Compound; Symmetry; Method; Remark; Energy of mixing from Ba3Nb2O8 and Sr3Nb2O8 in the R-3m structure [meV/atom]
BaSr2Nb2O8; R3m; HSEsol; doubtful: it includes the strain energy of another functional's geometry; 16.86
Ba2SrNb2O8; R-3m; HSEsol; doubtful: it includes the strain energy of another functional's geometry; 16.65